Relaxed structures from a DFT study of the gas-phase protolysis TaH2Cp2I + HI → TaHCp2I2 + H2

They can include metastable forms and fragments. Learned potentials proposed many of the starting structures.

A free molecule (10 C, 12 H, 1 I and 1 Ta atoms, singlet), relaxed in ωB97X-D3(BJ):
24
pbc="F F F"
Ta -0.423 0.063 0.114
C -0.432 -2.323 -0.165
H -0.629 -3 0.663
C 0.835 -1.823 -0.565
H 1.789 -2.059 -0.097
C 0.642 -0.996 -1.713
H 1.423 -0.489 -2.277
C -0.743 -0.988 -2.022
H -1.218 -0.471 -2.852
C -1.405 -1.793 -1.055
H -2.478 -1.956 -0.993
C 1.647 0.658 1.093
H 2.433 -0.081 1.23
C 1.46 1.484 -0.056
H 2.079 1.489 -0.951
C 0.35 2.336 0.189
H -0.039 3.1 -0.479
C -0.156 2.022 1.48
H -1.029 2.472 1.946
C 0.652 0.999 2.047
H 0.533 0.57 3.039
H -1.288 1.09 -0.998
H -0.869 -0.768 1.581
I -3.134 0.463 0.843

A free molecule (10 C, 11 H, 2 I and 1 Ta atoms, singlet), relaxed in ωB97X-D3(BJ):
24
pbc="F F F"
Ta -0.174 -0.439 0.208
C -0.511 1.581 1.499
H 0.243 1.88 2.223
C -0.576 1.968 0.145
H 0.125 2.631 -0.356
C -1.683 1.314 -0.454
H -1.99 1.372 -1.496
C -2.368 0.602 0.577
H -3.265 0.003 0.446
C -1.643 0.745 1.768
H -1.877 0.281 2.723
C 0.892 -0.634 -1.956
H 0.283 -0.576 -2.855
C 1.218 -1.832 -1.242
H 0.875 -2.833 -1.492
C 2.021 -1.48 -0.149
H 2.411 -2.162 0.601
C 2.175 -0.06 -0.144
H 2.727 0.516 0.596
C 1.528 0.442 -1.303
H 1.498 1.481 -1.622
H -0.758 -1.915 0.91
I 0.884 -1.021 2.789
I -2.032 -1.864 -1.414

The products' complex (10 C, 13 H, 2 I and 1 Ta atoms, singlet), relaxed in ωB97X-D3(BJ):
26
pbc="F F F"
Ta 0.124 0.265 0.168
C -1.374 -1.344 -0.729
H -2.322 -1.03 -1.162
C -1.174 -1.769 0.61
H -1.929 -1.793 1.39
C 0.19 -2.083 0.78
H 0.661 -2.39 1.71
C 0.849 -1.913 -0.477
H 1.89 -2.148 -0.687
C -0.126 -1.477 -1.41
H 0.04 -1.301 -2.47
C 1.546 1.883 -0.881
H 2.625 1.842 -0.756
C 0.789 1.244 -1.898
H 1.204 0.633 -2.696
C -0.583 1.597 -1.723
H -1.417 1.276 -2.347
C -0.67 2.441 -0.6
H -1.58 2.872 -0.195
C 0.636 2.591 -0.051
H 0.888 3.151 0.847
H 1.807 -0.039 0.168
H -0.954 -2.381 3.992
I 1.556 0.502 2.584
I -1.901 1.027 1.99
H -0.775 -1.656 3.843

The reactants' complex (10 C, 13 H, 2 I and 1 Ta atoms, singlet), relaxed in ωB97X-D3(BJ):
26
pbc="F F F"
Ta -0.088 -0.093 0.297
C -1.407 -1.423 -1.206
H -2.483 -1.496 -1.065
C -0.431 -2.28 -0.632
H -0.631 -3.146 -0.006
C 0.847 -1.806 -1.032
H 1.803 -2.257 -0.771
C 0.652 -0.67 -1.875
H 1.434 -0.099 -2.371
C -0.743 -0.438 -1.988
H -1.231 0.342 -2.568
C 1.347 0.194 2.201
H 1.342 -0.5 3.038
C 2.15 0.103 1.034
H 2.879 -0.676 0.821
C 1.865 1.235 0.212
H 2.338 1.475 -0.739
C 0.887 2.025 0.872
H 0.469 2.965 0.519
C 0.557 1.371 2.09
H -0.188 1.705 2.807
H -0.998 1.252 -0.337
H -0.396 -1.288 1.531
I -2.615 0.212 1.552
I -3.868 1.949 -1.932
H -3.49 1.345 -0.453

A free molecule (10 C, 11 H, 2 I and 1 Ta atoms, singlet), relaxed in ωB97X-D3(BJ):
24
pbc="F F F"
Ta -0.23 -0.429 0.133
C -1.341 1.629 -0.286
H -1.513 1.965 -1.307
C -2.259 0.897 0.511
H -3.232 0.536 0.19
C -1.664 0.648 1.765
H -2.098 0.066 2.573
C -0.382 1.282 1.785
H 0.287 1.336 2.641
C -0.197 1.901 0.523
H 0.657 2.506 0.229
C 1.926 0.258 -0.607
H 2.405 1.139 -0.186
C 1.108 0.213 -1.777
H 0.821 1.061 -2.396
C 0.743 -1.129 -1.993
H 0.112 -1.497 -2.796
C 1.297 -1.919 -0.945
H 1.157 -2.989 -0.812
C 2.066 -1.064 -0.11
H 2.654 -1.372 0.751
H 0.697 -0.617 1.558
I -0.717 -2.646 1.804
I -2.299 -1.776 -1.247
